Simulation summary

Compound  System  Theory  Remark  Result
bare Cu(111)  ordered monolayer of the carboxylic acid C5H10O2 (R-COOH → RCOO* + ½ H2, R = butyl), 3.64 molecules per nm², 1 per cell  rev-vdW-DF2  this kind of calculation missed its lab check; such changes were mostly too negative  work function change upon coating -0.92 eV
bare Mo(110) surface  ordered monolayer of the thiol C12H23F3S (R-SH → RS* + ½ H2, R = 12,12,12-trifluorododecyl), coverage 3.58 molecules nm⁻², 1 per surface cell  optB88-vdW on rev-vdW-DF2 geometries  this kind of calculation missed its lab check; such changes were mostly too negative; noisy by about 0.05 eV  work function change upon coating -0.77 eV
bare (-111) surface of the monoclinic polymorph of ZrO2  ordered monolayer of the phosphonic acid C11H25O3P (R-PO(OH)2 → RPO3H* + H*, R = undecyl, H* on a surface anion), coverage 4.51 molecules nm⁻², 2 per surface cell  r2SCAN+rVV10 on rev-vdW-DF2 geometries  this kind of calculation missed its lab check; such changes were mostly too negative; a proton has passed between the heads, so the equation gives their average form  work function shift relative to the uncoated surface, from the vacuum potential step in the absence of band bending -0.76 eV
clean (0001) facet of α-phase Al2O3  ordered monolayer of the phosphonic acid C11H25O4P (R-PO(OH)2 → RPO3H* + H*, R = 11-hydroxyundecyl, H* on a surface anion), coverage 2.56 molecules nm⁻², 1 per surface cell  optB88-vdW on rev-vdW-DF2 geometries  this kind of calculation missed its lab check; such changes were mostly too negative; protons moved, so the layer isn't quite the equation's product; includes a rearrangement of the surface  work function shift relative to the uncoated surface, from the vacuum potential step in the absence of band bending -0.77 eV
pristine (111) face of Cu2O  ordered monolayer of the amine C4H11N (R-NH2 → RNH2*, R = butyl), coverage 4.84 molecules nm⁻², 3 per surface cell  rev-vdW-DF2  this kind of calculation missed its lab check; such changes were mostly too negative; a non-stoichiometric surface may be more stable; not every molecule is bonded to the surface; includes a rearrangement of the surface  work function shift relative to the uncoated surface, from the vacuum potential step in the absence of band bending -2.50 eV
α-cristobalite SiO2(101) with 4.9 single silanols per nm²  ordered monolayer of the silanetriol C7H10O3Si (O-H* + R-Si(OH)3 → O-Si(OH)2R* + H2O, R = benzyl), 4.9 molecules per nm², 2 per cell  r2SCAN+rVV10 on rev-vdW-DF2 geometries  this kind of calculation missed its lab check; such changes were mostly too negative; the silanes aren't cross-linked  work function shift relative to the uncoated surface, from the vacuum potential step in the absence of band bending 0.03 eV
bare anatase TiO2(101) slab  ordered monolayer of the thiol C10H5F17S (R-SH → RS* + H*, R = 1H,1H,2H,2H-perfluorodecyl, H* on a surface anion), coverage 2.58 molecules nm⁻², 1 per surface cell  BEEF-vdW on rev-vdW-DF2 geometries  this kind of calculation missed its lab check; such changes were mostly too negative; protons moved, so the layer isn't quite the equation's product  work function shift relative to the uncoated surface, from the vacuum potential step in the absence of band bending -0.63 eV
H-terminated Si(111) (one H per surface Si atom)  ordered monolayer of the alkene C12H7F17 (Si-H* + R-CH=CH2 → Si-CH2CH2R*, R = 1H,1H,2H,2H-perfluorodecyl), coverage 2.23 molecules nm⁻², 2 per surface cell  BEEF-vdW on rev-vdW-DF2 geometries  this kind of calculation missed its lab check; such changes were mostly too negative  work function shift relative to the uncoated surface, from the vacuum potential step in the absence of band bending -0.11 eV
bare Rh(111) surface  ordered monolayer of the thiol C8H18S (R-SH → RS* + ½ H2, R = octyl), coverage 5.36 molecules nm⁻², 1 per surface cell  BEEF-vdW on rev-vdW-DF2 geometries  this kind of calculation missed its lab check; such changes were mostly too negative  work function change upon coating -1.81 eV
bare Au(111) surface  ordered monolayer of the thiol C11H25NS (R-SH → RS* + ½ H2, R = 11-aminoundecyl), coverage 5.49 molecules nm⁻², 2 per surface cell  BEEF-vdW on rev-vdW-DF2 geometries  this kind of calculation missed its lab check; without the metal adatoms that real thiolates bind; such changes were mostly too negative; without the herringbone reconstruction  work function change upon coating -0.49 eV
bare Ag(111) surface  ordered monolayer of the phosphonic acid C18H39O3P (R-PO(OH)2 → RPO3H* + ½ H2, R = octadecyl), coverage 3.47 molecules nm⁻², 1 per surface cell  r2SCAN+rVV10 on rev-vdW-DF2 geometries  this kind of calculation missed its lab check; such changes were mostly too negative  work function change upon coating -0.56 eV
bare (001) surface of the monoclinic polymorph of WO3  ordered monolayer of the phosphonic acid C6H7O3P (R-PO(OH)2 → RPO3H* + H*, R = phenyl, H* on a surface anion), coverage 3.69 molecules nm⁻², 2 per surface cell  optB88-vdW on rev-vdW-DF2 geometries  this kind of calculation missed its lab check; such changes were mostly too negative; protons moved, so the layer isn't quite the equation's product  work function shift relative to the uncoated surface, from the vacuum potential step in the absence of band bending -2.17 eV
bare monoclinic HfO2(001)  ordered monolayer of the thiol C11H24S (R-SH → RS* + H*, R = undecyl, H* on a surface anion), 3.79 molecules per nm², 1 per cell  rev-vdW-DF2  this kind of calculation missed its lab check; such changes were mostly too negative  work function shift relative to the uncoated surface, from the vacuum potential step in the absence of band bending -1.29 eV
pristine (100) face of TiN  ordered monolayer of the amine C12H27N (R-NH2 → RNH2*, R = dodecyl), coverage 3.2 molecules nm⁻², 2 per surface cell  rev-vdW-DF2  this kind of calculation missed its lab check; such changes were mostly too negative  work function change upon coating -1.61 eV
bare Co(0001) surface  ordered monolayer of the phosphonic acid C8H19O3P (R-PO(OH)2 → RPO3H* + ½ H2, R = octyl), coverage 3.81 molecules nm⁻², 1 per surface cell  optB88-vdW on rev-vdW-DF2 geometries  this kind of calculation missed its lab check; such changes were mostly too negative; noisy by about 0.05 eV  work function change upon coating -1.43 eV
bare W(110) surface  ordered monolayer of the sulfonic acid C8H18O3S (R-SO3H → RSO3* + ½ H2, R = octyl), coverage 3.54 molecules nm⁻², 1 per surface cell  r2SCAN+rVV10 on rev-vdW-DF2 geometries  this kind of calculation missed its lab check; such changes were mostly too negative  work function change upon coating -3.26 eV